When VRe [Pm3̄m] is calculated with DFT (LDA) (remark: doubtful: it includes the strain energy of another functional's geometry), the energy relative to the Imma structure is -34.02 meV/atom.